Calculated properties

1. interstitially incorporated Cu in amorphous La2Hf2O7, charge state -1, EF at midgap, averaged over the lowest-energy site of each cell: r2SCAN (remark: not checked against measurements; a learned potential made the glass) solution energy with respect to elemental bulk Cu 2.88 eV, dissolution energy with respect to a free Cu atom -1.02 eV
2. gas-phase dissociative ionization e⁻ + InMe2(iPr) → InMe2⁺ + iPr + 2 e⁻: PBE0-D3(BJ)//ωB97X-D3(BJ) (remark: not checked against measurements) reaction threshold energy from thermochemistry at 0 K 7.94 eV
3. amorphous In-Ga-Zn oxide (In:Ga:Zn = 1:1:2), O atom (bonded to 1 In, 2 Ga and 1 Zn at 1.89 to 2.26 Å), defect-free, quenched sample 2: r2SCAN with semicore states (remark: such values missed their lab check; a learned potential made the glass) oxygen-17 quadrupolar coupling C_Q 3.09 MHz
4. CH2C(CH)OH* on Ni(111): optB88-vdW//rev-vdW-DF2 (remark: the same calculation in rev-vdW-DF2 missed its lab check) formation energy relative to CH4(g), H2O(g) and H2(g) 3.10 eV
5. TiBr4 adsorbed on Al-terminated γ-TiAl(110): detailed balance with unit sticking on r2SCAN+rVV10//rev-vdW-DF2 (remark: the same calculation in rev-vdW-DF2 missed its lab check on binding energies; the slab's lower magnetic state isn't used) base-10 logarithm of the desorption rate constant in s⁻¹ at 200 °C -9.1, base-10 logarithm of the desorption rate constant in s⁻¹ at 300 °C -4.5, base-10 logarithm of the desorption rate constant in s⁻¹ at 400 °C -1.3
6. reactant complex of the gas-phase reaction Ti(N(CH3)2)4 + SiH(NH2)3 → TiH(N(CH3)2)3 + Si(NH2)3(N(CH3)2), singlet; second reactant: a molecular model of a hydride on nitride; surface modeled: silicon nitride: ωB97X-D3(BJ) entropy relative to the separated reactants at 298 K and 1 bar -241.4 J/(mol K), d(Ti–N) of the additional bond between the reactants 2.37 angstrom, Ti–N Mayer BO (additional inter-reactant bond) 0.32, d(Ti–Si) of the additional bond between the reactants 2.75 angstrom, Ti–Si Mayer BO (additional inter-reactant bond) 0.22, q_Hirshfeld (first reactant fragment) -0.02 e
7. the reaction Ru(acac)3* + O* → Ru(CH3C(O)CHC(CH2)O)(acac)2* + OH* on Ru(10-11), acac: acetylacetonate: harmonic transition-state theory on r2SCAN+rVV10//rev-vdW-DF2 (remark: the same calculation in rev-vdW-DF2 missed its lab check on barriers; close to its periodic image, so may depend on the cell's size; the barrier may be too low, as DFT didn't follow the whole path) log10 of the forward rate constant in site⁻¹ s⁻¹ at 200 °C and unit coverages 2.3, log10 of the forward rate constant in site⁻¹ s⁻¹ at 300 °C and unit coverages 4.2, log10 of the forward rate constant in site⁻¹ s⁻¹ at 400 °C and unit coverages 5.5, log10 of the reverse rate constant in s⁻¹ at 300 °C, per site at unit coverages 3.2
8. InGaZnO4 in a low-density amorphous state at 4.75 g/cm³, In atom (bonded to 5 O; 3.92 Å from the defect) at an O vacancy holding two H (charge +2; as one H on metal and a hydroxyl; the missing O was bonded to 2 In and 1 Ga; nearest metals Ga at 1.7 Å, In at 2.0 Å, In at 2.4 Å, Ga at 3.3 Å and Zn at 3.8 Å): r2SCAN (remark: such values missed their lab check, which had only other elements; a learned potential made the glass) C_Q (e²qQ/h) of ¹¹⁵In 309 MHz, asymmetry parameter η of the electric field gradient tensor 0.46
9. neutral Nb atom interacting with a neutral Ta atom in vacuum, lowest electronic state found, positive when Ta carries the partial positive charge: scalar-relativistic r2SCAN dipole moment at a separation of 0.8 Å 0.22 D, dipole moment at a separation of 0.9 Å -0.24 D, dipole moment at a separation of 1 Å -0.44 D, dipole moment at a separation of 1.1 Å -0.43 D, dipole moment at a separation of 1.2 Å -0.32 D, dipole moment at a separation of 1.3 Å -0.18 D
10. gaseous CHF2CN, name: difluoroacetonitrile: ωB97X-D3(BJ) zero-point energy 0.854 eV, lowest harmonic frequency 198 cm^-1, highest harmonic vibrational frequency 3124 cm^-1
11. amorphous In-Zn oxide (In:Zn = 5:1), Zn atom (bonded to 4 O; 3.19 Å from the defect) at an O vacancy holding two H (charge +2; as one H on metal and a hydroxyl; the missing O was bonded to 4 In and 1 Zn; nearest metals Zn at 2.0 Å, In at 2.3 Å, In at 2.6 Å, In at 2.7 Å and In at 2.8 Å): r2SCAN (remark: not checked against measurements; a learned potential made the glass; without the cell's charged background, about 0.2 eV higher per unit of positive charge; with the core hole its sign may differ) Zn 1s XPS binding energy shift (initial-state approximation) referenced to the mean of all Zn sites in the defect-free film 0.25 eV, initial-state contribution to the Zn 1s binding energy shift, referenced to the same atom with no defect present 0.07 eV
12. gas-phase reaction AlH2(dmap) → AlH2(CH3N(CH2)CH3) + CH3CHO, dmap: 1-dimethylamino-2-propoxide: transition-state theory on ωB97M(2)//PBE0-D3(BJ) with Lindemann falloff (remark: the same calculation in ωB97M-V missed its lab check on main-group rates) log₁₀ of the unimolecular rate constant k_uni (s⁻¹) at 300 °C in 100 Pa of N2 -9.1
13. wurtzite-structure Al0.83Sc0.17N with 16.7% of its cation sites occupied by Ga, cell and ions relaxed to zero stress, single Al32Sc8Ga8N48 SQS cell: r2SCAN+rVV10 static k value perpendicular to the c-axis at fixed strain 8.92, clamped static relative permittivity along the c axis 11.01
14. B at the Σ3 (112)[1-10] symmetric tilt grain boundary in bcc Mo, one solute atom per 0.73 nm²: r2SCAN (remark: this method missed its lab check) E_seg at the most stable segregation site, relative to an interstitial site in bulk Mo (negative if bound) -1.32 eV
15. 5-layer stack of BN in Ab Ba Ac Ca Ac stacking, stacking notation starts at the bottom, capitals mark anions: optB86b-vdW (remark: not checked against measurements) average electrostatic potential at the atoms of layer 2 relative to those of layer 1 (layers numbered from the bottom) 25.9 mV, average electrostatic potential at the atoms of layer 3 relative to those of layer 2 (layers numbered from the bottom) 141.9 mV, average electrostatic potential at the atoms of layer 4 relative to those of layer 3 (layers numbered from the bottom) 3.6 mV, average electrostatic potential at the atoms of layer 5 relative to those of layer 4 (layers numbered from the bottom) -23.7 mV
16. neutral Ar atom interacting with a neutral In atom in vacuum, lowest state identified, atoms colliding head-on, vs. initial relative kinetic energy: scalar-relativistic r2SCAN (remark: not checked against measurements) classical turning point at 1 eV 2.376 angstrom, classical turning point at 3 eV 2.063 angstrom, classical turning point at 10 eV 1.721 angstrom, classical turning point at 30 eV 1.418 angstrom, classical turning point at 100 eV 1.090 angstrom, classical turning point at 300 eV 0.824 angstrom
17. sellaite (MgF2), Li at an interstitial site: DD-RSH-CAM closest lithium–fluorine distance, charge state +1 1.77 angstrom
18. amorphous Ga2O3, 14 O atoms (those within 4 Å of the defect) at an O vacancy (charge 0; the missing O was bonded to 3 Ga; nearest metals Ga at 1.5 Å, Ga at 1.6 Å, Ga at 2.5 Å, Ga at 3.3 Å and Ga at 3.3 Å): r2SCAN (remark: not checked against measurements; a learned potential made the glass) average initial-state O 1s core-level binding energy shift relative to the same atoms in the defect-free structure 0.00 eV
19. gas-phase dissociation MoCl(PMe3) → Mo(PMe3) + Cl: ωB97M-V//ωB97X-D3(BJ) (remark: not checked against measurements; a ground state's spin is unsure) bond dissociation energy (BDE) at 0 K 5.05 eV
20. layered hexagonal (held flat) AlN with Yb on 25% of the cation sites, stress-free, one quasi-random Al36Yb12N48 cell: r2SCAN+rVV10 effective coordination number around Al 4.3, mean bond length of aluminum atoms 1.966 angstrom, effective coordination number around Yb 4.8, mean bond length of ytterbium atoms 2.199 angstrom, effective coordination number around N 4.1, mean bond length of nitrogen atoms 2.004 angstrom
21. 4H-SiC in P63mc, substitutional O on the C site, 4H polytype, charge 0, Cs symmetry, atom: the defect's O, with 2 Si as neighbours: HSE06 at r2SCAN's lattice Einstein frequency along the stiffest axis (all other atoms fixed) 800 cm^-1
22. YRhSn in P-62m, crystal structure from r2SCAN: LAK + Boltzmann transport with a constant mean free path (remark: not checked against measurements) orbital magnetoresistance with the field perpendicular to the current (three-axis average, field × mean free path = 100 T nm) 1.2 %, orbital magnetoresistance with the field perpendicular to the current (three-axis average, field × mean free path = 1000 T nm) 33 %, longitudinal orbital MR ratio [ρ(B) − ρ(0)]/ρ(0) at Bℓ = 100 T nm, three-axis mean 0.49 %, longitudinal orbital MR ratio [ρ(B) − ρ(0)]/ρ(0) at Bℓ = 1000 T nm, three-axis mean 11 %
23. Ta in Im-3m, Va_Ta migration, native-atom diffusion, not impurity diffusion: optB86b-vdW on r2SCAN geometries activation energy of diffusion with equilibrium vacancies 3.97 eV
24. bare W(110), MoCl5 adsorbed on a full inhibitor layer of methanesulfonic acid (bound by MeSO3H → CH3SO3* + ½ H2; 6.1 per nm²), 1.48 nm² cell: r2SCAN+rVV10 (remark: the adsorbed precursor is ionized, so this holds only at about one per cell) shortest Cl–H distance between the molecule and an inhibitor (Cl in the molecule, H in the inhibitor) 2.58 angstrom, height of the precursor's Mo relative to the undisturbed layer's topmost non-H atom 3.1 angstrom, q_Bader of the adsorbed molecule -0.84 e